Simulation summary

perovskite SrNbNO<sub>2</sub> by vdW-DF3-opt2 → relative energy vs. the Ima2 polymorph 47.59 meV per atom